BaTi8O16 [P-1], (010) surface, ending in half a plane of Ba over 2 O, from the bulk band edges
functional: r2SCAN+U
E_vac − E_CBM: 2.95 eV

cubic yttrium oxide [Ia-3], nearest-neighbor Ge(Y)–Zr(Y) pair
functional: DFT-HSE06
E(2+/0) - E_VBM: 3.30 eV
E_CBM - E(2+/0): 2.35 eV
acceptor ionization energy (0/1-): 4.82 eV
E_CBM - E(0/1-): 0.84 eV
E(1-/2-) - E_VBM: 5.08 eV
E_CBM - E(1-/2-): 0.58 eV

diamond-cubic germanium [Fd-3m], nearest-neighbor As(Ge)–Ga(Ge) pair
functional: DFT-HSE06
total magnetic moment in charge state 0: 0 μ_B

CdMg₅O₆ [C2/m], In(Cd) defect, Δμ at the growth limit of lowest defect ΔH_f
functional: r2SCAN with HSE06 band edges
remark: further charges may be stable
ΔE_f(q = +1) with the Fermi energy at the VBM: -2.50 eV

ordered Hg₀.₂₅Cd₀.₇₅Cl₂ [R-3m], Va(Cl) defect, 18h site at (0.16, 0.84, 0.58), in equilibrium with the host's decomposition products
functional: r2SCAN+rVV10 with HSE06 band edges
ΔE_f(q = +1) with the Fermi energy at the VBM: -0.81 eV
ΔE_f(q = 0) with the Fermi energy at the VBM: 1.89 eV
ΔE_f(q = -1) with the Fermi energy at the VBM: 3.75 eV

Heusler TiCo₂Si, (111) slab, terminated by Ti over Co and, on the other side, terminated by Co over Si
functional: DFT-r2SCAN
average surface energy of the two slab faces: 2.75 J/m²
tensile surface stress averaged over both faces and all in-plane directions: 4.0 N/m

IGZO (InGaZnO₄) [P2/m], nearest-neighbor Mg(Zn)–Va(Zn) pair, ordered alloy
functional: DFT-HSE06
total magnetic moment in charge state -2: 0 μ_B

CaMg2Pt [Pnma], (100) surface, ending in 2 Mg over Pt
functional: DFT-r2SCAN
vacuum work function: 3.61 eV

α-quartz silica, nearest-neighbor C(O)–Zr(Si) pair
functional: DFT-HSE06
remark: C_O–Zr_Si(+3) has rearranged away from the named sites; C_O–Zr_Si(+3) may not be converged; C_O–Zr_Si(+2) may not be converged
E(3+/2+) - E_VBM: 1.10 eV
E_CBM - E(3+/2+): 6.68 eV

zinc-blende Si₀.₅Ge₀.₅ [F-43m], nearest-neighbor Hᵢ–Hᵢ pair, ordered alloy
functional: DFT-HSE06
total magnetic moment in charge state 0: 0 μ_B

Ga₂Ba₄O₇ [P2₁/c], Oᵢ defect, Δμ at the growth limit of lowest defect ΔH_f
functional: r2SCAN with HSE06 band edges
remark: further charges may be stable
defect formation energy E^f for a mid-gap Fermi level: 0.45 eV

La8GeAs3Se4 [R-3m], (0001) surface, ending in half a plane of Se over 4 La
functional: r2SCAN+rVV10
average surface energy of the two slab faces: 1.24 J/m²
tensile surface stress averaged over both faces and all in-plane directions: 0.0 N/m